- InGa<sub>2</sub>Al<sub>3</sub>N<sub>6</sub> (space group Cm): DFT-PBE conduction-band effective mass 0.21 m_e
- AlB<sub>6</sub>N<sub>7</sub> (space group Fmm2): SevenNet-l3i5+D3(BJ) (machine-learned potential) min. optical phonon freq. at Γ (imag. as negative) -115.7 cm^-1
- CdSnO<sub>3</sub> (space group Pnma): DFT-PBEsol ΔE relative to R-3 15.60 meV atom⁻¹
- LiCuBi2S6 (space group R3), -1.2% biaxial strain in the (0001) plane: MACE-MPA-0 (machine-learned potential) strain energy 1.548 meV atom⁻¹, average of the two in-plane principal stresses (tension taken as positive) -0.972 GPa
- ordered Ta<sub>0.6</sub>Nb<sub>0.4</sub>C (space group C2/m): DFT-PBE volume per atom 11 Å^3/atom
- MgBi<sub>2</sub>TiO<sub>6</sub> (space group R-3), ε<sub>biax</sub> = +1.5% in the (0001) plane: DFT-PBE calculated energy gap 2.6 eV
- InS (space group Fm-3m): PBE+D3(BJ) elastic modulus C<sub>44</sub> 16.50 GPa
- YPbPS (space group P4/mmm): vdW-DF-cx density of states N(E) averaged over approximately E<sub>F</sub> ± 0.2 eV 0.064 states/eV per atom, VRH shear modulus G 43.49 GPa, Hill-averaged Young's modulus 109.6 GPa, elastic modulus C<sub>11</sub> 141.7 GPa, elastic modulus C<sub>12</sub> 76.62 GPa, elastic modulus C<sub>13</sub> 19.27 GPa